Simulation summary

When a slab model of the tetragonal ZrO₂ (101) surface (P42/nmc, free-standing, 5 cation layers) (H₂O adsorbed on both surfaces at 5 per 45 Å² each, indexed to lattice parameters 3.6, 3.6 and 5.2 Å) is calculated with r2SCAN+rVV10 (remark: not checked against measurements; some molecules are loosely bound and turn easily; sensitive to the arrangement of H), the distance between cation planes 1 and 2, counting from the side with the higher vacuum potential is 2.985 Å, the distance between cation planes 2 and 3, counting from the side with the higher vacuum potential is 2.970 Å, the distance between cation planes 3 and 4, counting from the side with the higher vacuum potential is 2.970 Å and the distance between cation planes 4 and 5, counting from the side with the higher vacuum potential is 2.986 Å.

When Pd2Be (I4/mmm) (r2SCAN structure) is calculated with PBEsol + Boltzmann transport with a constant mean free path (remark: the same calculation in r2SCAN missed its lab check; a component's sign depends on the scattering that is assumed), the ordinary Hall coefficient for B ∥ a and ω_cτ ≪ 1 at 295 K (R_H < 0 for electrons) is -0.780 ×10⁻¹⁰ m³/C, the normal Hall coefficient at 295 K in a weak magnetic field parallel to c (negative for n-type conduction) is 1.50 ×10⁻¹⁰ m³/C and the direction-averaged ordinary low-field Hall coefficient R_H at 295 K (negative for electrons) is -0.021 ×10⁻¹⁰ m³/C.

When the CH₃OH* + O* → CH₃O* + OH* step on the (10-11) surface of Ru is calculated with optB88-vdW//rev-vdW-DF2 (remark: the same calculation in rev-vdW-DF2 missed its lab check), the activation energy relative to the separately adsorbed reactants is 0.27 eV.

When a surface Hf atom (bonded to 6 O, and to O of the adsorbate; 1.8 Å below the adsorbate-free surface's top heavy atom) beside the adsorbed product of the step O-H* + O-Hf(OMe)3* → (O)2Hf(OMe)2* + MeOH (earlier: Hf(OMe)4 monomer binds at O-H and loses OMe as MeOH) on hydroxylated monoclinic HfO2(-111), with 2.3 terminal OH and 2.3 bridging OH per nm² (coverage 0.76 per nm²) is calculated with r2SCAN ΔSCF on r2SCAN+rVV10 geometries (remark: its lab check passed, but had no case like this; the product may have lower forms; less sure for a transition metal in a compound), the ΔBE(Hf 4f7/2) vs. the substrate peak is 0.07 eV, the initial-state contribution to the Hf 4f7/2 core-level shift relative to the substrate peak is 0.02 eV and the relaxation contribution to the Hf 4f7/2 chemical shift with respect to the substrate peak is 0.05 eV.

When gaseous OsS2 (name: osmium disulfide) is calculated with ωB97X-D3(BJ), the Hirshfeld charge of the osmium atom is 0.19 e, the charge on each sulfur atom by Hirshfeld partitioning is -0.09 e, the Hirshfeld spin population on the Os atom is 1.52 and the Hirshfeld ρ_s per S atom is 0.24.

When a C atom (in C6H17N2OZr; bonded to 3 H and C; one of 2 alike) of the adsorbed product of the step O-Zr(NEtMe)3* + H2O → O-Zr(NEtMe)2(OH)* + HNEtMe (earlier: Zr(NEtMe)4 binds at O-H and loses NEtMe as HNEtMe) on α-cristobalite SiO₂(101) slab with single (Q3) silanols at a coverage of 4.9 nm⁻² (adsorbed at a surface density of 0.61 × 10¹⁴ per cm²) is calculated with r2SCAN on r2SCAN+rVV10 geometries (remark: the product may have lower forms), the C Bader charge (ground state) is 0.12 e, the Q_Bader of C (final state, incl. core-hole charge) is -1.08 e, the core-hole-induced increase in the adsorbate's Bader electron count (overestimates CT) is 0.05 and the initial-state C 1s CLS range over like atoms (max − min) is 0.26 eV.

When the aqueous reaction H2O2 + Si2H6 → H2O + SiH2(OH)(SiH3) (undissociated molecules at 1 mol/L in pure water, no explicit solvent) is calculated with PBE0-D3(BJ)/SMD//B3LYP-D4 (remark: checked against only a few measurements), the ΔG at 25 °C is -399.2 kJ/mol.

When the reaction butanal → butanal* (bound by its C and its O) on amorphous Al₂O₃ surface with an OH density of 7.2 nm⁻² (1.11 nm² periodic slab model) is calculated with r2SCAN+rVV10 (remark: one patch of a glass that a learned potential made; the slab has a lower form), the C–O separation at the saddle point for the bond that forms is 1.76 Å, the O–Al separation at the saddle point for the bond that forms is 1.82 Å and the lower bound on the imaginary frequency of the transition state is 119 cm-1.

We ran transition-state theory on optB88-vdW//r2SCAN+rVV10 on the reaction [C8H17O3P]H* + RuO4 → [C8H17O3P]ORuO2(OH)* at a full inhibitor layer of octylphosphonic acid (bound by OctPO3H2 + NH2* → PC8H18O3* + NH3; 4.3 per nm²), less one molecule per cell, on a-Si₃N₄ with 4.3 NH₂/nm² and 4.3 NH/nm² (1.16 nm² supercell, gas pressure 10 Pa) (remark: not checked against measurements; an unconfirmed saddle; its edge-sharing tetrahedra may be unusually reactive; one patch of a glass that a learned potential made; the reference layer relaxed to a lower form; the slab has a lower form; with estimated vibrations) and found that its log10 of the site-normalized net reaction rate in s⁻¹ at 150 °C, with competing channels neglected is -6.1, its log10 of the site-normalized net reaction rate in s⁻¹ at 250 °C, with competing channels neglected is -4.8 and its log10 of the site-normalized net reaction rate in s⁻¹ at 350 °C, with competing channels neglected is -4.1.

When the H-vacancy pair (Hᵢ–V_Mg) in rock salt MgO (charge-state-specific ground-state geometry) is calculated with HSE06 (remark: the supercell may bias an open shell's anisotropy; not checked against measurements), the defect level E(0/-1) − E_v, hydrostatic strain with ΔV/V₀ = -1.5% is 0.735 eV, the defect level E(0/-1) − E_v, hydrostatic strain with ΔV/V₀ = +1.5% is 0.717 eV, the (0/-1) transition level above the valence band maximum under -2% biaxial (001) in-plane strain, for the lowest-energy orientation is 0.703 eV, the (0/-1) transition level above the valence band maximum under +2% biaxial (001) in-plane strain, for the lowest-energy orientation is 0.700 eV, the CTL (0/-1) from the valence band edge at -1% strain, [110] uniaxial loading, most favourable orientation is 0.704 eV and the CTL (0/-1) from the valence band edge at +1% strain, [110] uniaxial loading, most favourable orientation is 0.683 eV.

We ran LAK on r2SCAN geometries on a Ga atom (bonded to 5 O; 3.12 Å from the defect) at interstitial H (charge -1; as H on metal; nearest metals In at 1.8 Å, Ga at 2.7 Å, In at 2.8 Å, Ga at 2.9 Å and Ga at 3.1 Å) in amorphous In-Ga oxide (In:Ga = 1:1) (remark: such values missed their lab check; a learned potential made the glass; usually not the lowest form at this charge; the sign means little, as η is near 1) and found that its nuclear quadrupole coupling constant C_Q of ⁷¹Ga is 13.1 MHz.

When the Cl-transfer step from adsorbed SiCl₄ to the Mo(110) surface, SiCl₄* → SiCl₃* + Cl* is calculated with r2SCAN+rVV10//rev-vdW-DF2 (remark: not checked against measurements), the energy of reaction with all species adsorbed separately is -2.91 eV.

We ran HSE06 on r2SCAN geometries on an O atom (bonded to 2 In and 2 Zn; 3.04 Å from the defect) at interstitial H (charge -1; as H on metal; nearest metals Ga at 1.6 Å, In at 2.7 Å, Ga at 2.7 Å, Ga at 2.9 Å and Zn at 2.9 Å) in low-density a-InGaZnO₄ model with ρ = 5.24 g·cm⁻³ (remark: such values missed their lab check; a learned potential made the glass; usually not the lowest form at this charge) and found that its electric quadrupole coupling constant C_Q of the O-17 nucleus is 3.98 MHz.

When the gas-phase ion-pair formation e⁻ + GaMe(OH)2 → Ga(OH)2⁻ + CH3⁺ + e⁻ is calculated with ωB97M-V//ωB97X-D3(BJ) (remark: not checked against measurements), the thermochemical threshold at 0 K is 10.89 eV.

When interstitial hydrogen in amorphous indium gallium oxide (In:Ga = 1:5) (mean over 13 sites with 2 Ga around the hydroxyl's O, Fermi level at the conduction band minimum, against ½H2) is calculated with HSE06 (remark: a learned potential made the glass; not checked against measurements), the ΔE_f (charge +1) is -0.19 eV.

When an O vacancy near the interface in HfO₂/SiO₂/Si(110) (0.6 Å into the amorphous SiO2 from interface 2, the first interface of SiO2 with HfO2, at a site bonded to 2 Hf + 1 Si) is calculated with HSE06 (remark: one site in one model; a metastable level; not converged with the cell's size; this method missed its lab check), the (+1/0) charge transition level above the Si VBM is 0.55 eV, the E_CBM(Si) − ε(+1/0) is 0.57 eV, the E_t − E_v (+1/0), a-SiO₂ is 4.25 eV, the E_c − E(+1/0), amorphous SiO₂ is 3.22 eV, the E_t − E_v (+1/0), a-HfO₂ is 3.41 eV and the E_c − E(+1/0), amorphous HfO₂ is 2.15 eV.

We ran PBEsol (partly with r2SCAN force constants) + T-matrix and Boltzmann transport on Zn at an interstitial site (Znᵢ) in bixbyite In₂O₃ (#206) (1×10²⁰ cm⁻³ of defects in the +2 charge state, neglecting phonon-carrier scattering) (remark: the same calculation in r2SCAN missed its lab check on dopants that give free carriers; the defect's scattering is probably a little low) and found that its κ_lat at 300 K with boundary scattering (L = 20 nm) is 2.89 W/m·K, its κ_lat at 300 K with boundary scattering (L = 100 nm) is 4.20 W/m·K and its κ_lat at 300 K with boundary scattering (L = 1000 nm) is 6.55 W/m·K.

When the reaction HCl(g) → HCl(surface, split or whole) on anatase TiO₂(101) with 1.7 HCl per nm² adsorbed on the clean surface (in-plane supercell area: 1.16 nm2) is calculated with RPBE//r2SCAN+rVV10 (remark: not checked against measurements), the avg. reaction energy, zero to current coverage is -0.45 eV and the mean differential reaction energy over the coverage step from 0.9 per nm² to this coverage is -0.47 eV.

When the transition state of the gas-phase reaction Ru(cyclo[CHCHCHCHN])(EtCp) + Si(OH)(NH2)3 → Ru(OSi(NH2)3)(EtCp) + cyclo[CHCHCHCHNH] (singlet path; second reactant: a molecular model of a silanol on nitride; surface modeled: silicon nitride) is calculated with ωB97X-D3(BJ) (remark: another of the model's groups binds in the highest saddle, which may lie too low), the forming H–N bond length is 1.30 Å and the MBO(H···N) for the bond being formed is 0.42.

When cubic SiC (3C, F-43m) doped with 7.6×10²⁰ cm⁻³ Te (1.56% of the Si sites) (regularly spaced neutral dopants, constrained to the pristine r2SCAN cell, no SO coupling) is calculated with LAK on r2SCAN geometries (remark: not checked against measurements), the carrier group velocity at the Fermi surface divided by that of the pristine host band, corrected for the array's zone folding is 0.98, the Bloch spectral weight of the unfolded band at the Fermi level E_F is 88 %, the site-projected band weight on Te (Fermi surface) is 14 % and the fraction of the band on the replaced host atom prior to doping, at the Fermi surface is 1.2 %.

We ran r2SCAN on B at an interstitial site (Bᵢ) in diamond cubic Si (charge -1, C1 but nearly Cs symmetry, local vibrational mode: the 3rd highest of 3) (remark: less sure, as it changed much in a smaller cell) and found that its kinetic energy fraction of the mode localized on a Si neighbor at 2.06 Å from the defect B is 0.04.

We ran LAK ΔSCF on r2SCAN geometries on a Zn atom (neighbours O at 1.90, 2.04, 2.08, 2.12 and 2.19 Å; nearest metal Ga at 2.73 Å) in amorphous oxide with a metal composition of In:Ga:Zn = 1:1:2 (no defects, quench #4) (remark: not checked against measurements; a learned potential made the glass) and found that its zinc 2p core-level binding energy minus its mean value in the film without defects is -0.12 eV.

When an O atom (bonded to 5 Zn; to 4 Zn without the defect; 3.75 Å from the defect) at interstitial H (charge -1; as a hydroxyl; nearest metals Zn at 2.2 Å, Zn at 2.4 Å, Zn at 2.4 Å, Zn at 2.4 Å and Zn at 2.4 Å) in amorphous In-Zn oxide (In:Zn = 1:3) is calculated with LAK on r2SCAN geometries (remark: such values missed their lab check; a learned potential made the glass; it may ionize in a larger cell; metals trap two of the electrons, and in HSE06 such forms are almost never as stable as charge +1), the electric quadrupole coupling constant C_Q of the O-17 nucleus is 2.45 MHz.

We ran PBEsol on rescaled r2SCAN geometries (VASP) on Tl on Ga's site at the intrinsic stacking fault on (111) in GaP (F-43m) (charge 0) (remark: not checked against measurements) and found that its segregation energy at the site closest to the fault plane (negative = bound) is -0.032 eV.

When an O atom (bonded to 2 In and 1 Ga at 1.84 to 2.19 Å) in amorphous indium-gallium oxide (1:2 In:Ga) (no defects, quench #2) is calculated with r2SCAN (remark: such values missed their lab check; a learned potential made the glass), the electric quadrupole coupling constant C_Q of the O-17 nucleus is 4.90 MHz and the asymmetry η_Q of the quadrupole coupling tensor is 0.23.

We ran r2SCAN+rVV10 on tetragonal (P42/nmc) HfO2 with La on 12.5% of the cation sites, Ce on 6.25% of the cation sites and compensating vacancies on 3.12% of the O sites (stress-free, one quasi-random Hf26La4Ce2O62 cell) (remark: not checked against measurements; the tetragonal cell is distorted, and is tetragonal only on average; the cell is held, and may deform if free) and found that its mean optical dielectric constant is 4.85.

When interstitial H at the (110) antiphase boundary in SiC (#216) (laterally displaced from the ideal structure, net charge +1 e (e > 0)) is calculated with r2SCAN, the d_min(H–X) at the minimum-energy site in the fault, X = any neighbouring atom is 1.481 Å and the nearest-neighbor distance of H far from the fault is 1.11 Å.

When an isolated slab with 6 metal-atom layers built from bulk P21/c Hf₀.₅Zr₀.₅O₂ in the (001) orientation (alternately stacked Hf and Zr planes, NH replacing O at a coverage of 1 per 27 Å² cell on each face) is calculated with LDA on r2SCAN+rVV10 geometries (remark: not checked against measurements; sensitive to the arrangement of H), the magnitude of the vacuum-level offset between the two faces is 0.11 eV.

We ran PBEsol on rescaled r2SCAN geometries on a freestanding nanowire (growth direction [110], diameter 0.8 nm) of intermetallic RuAl (#221) (16 atoms/cell, cell formula Al₈Ru₈) and found that its N(E_F) is 1.26 states/(eV atom).

When Sn_2 on clean TiN(100) (most stable configuration found, no reaction with the surface) is calculated with RPBE (remark: the same calculation in r2SCAN+rVV10 missed its lab check), the energy gain per atom on clustering of isolated adatoms (positive if clustering is favourable) is 0.25 eV, the dissociation energy for loss of one atom as an isolated adatom is 0.50 eV and the average energy per atom needed to remove all atoms of the cluster from the surface to vacuum as free atoms is 2.35 eV.

When electron-attachment-induced dissociation of gaseous PI into P⁻ and a neutral iodine atom is calculated with PBE0-D3(BJ)//ωB97X-D3(BJ) (remark: not checked against measurements), the thermochemical threshold at 0 K is 1.57 eV.

We ran transition-state theory on r2SCAN+rVV10 on methoxo(methyl)bis(methylcyclopentadienyl)hafnium adsorbed on a full inhibitor layer of pyridine (bound by pyridine → C5H4N* + ½ H2; 4.7 per nm²), less one molecule per cell, on bare Cu(111) (1.48 nm² cell) (remark: not checked against measurements; with estimated vibrations) and found that its Arrhenius activation energy for molecular desorption (250 °C) is 0.89 eV, its log₁₀ of the Arrhenius prefactor for desorption of the intact molecule, in s⁻¹, at 250 °C is 18.8, its decadic logarithm of the molecular desorption rate constant in s⁻¹ at 150 °C is 8.1, its decadic logarithm of the molecular desorption rate constant in s⁻¹ at 250 °C is 10.2 and its decadic logarithm of the molecular desorption rate constant in s⁻¹ at 350 °C is 11.5.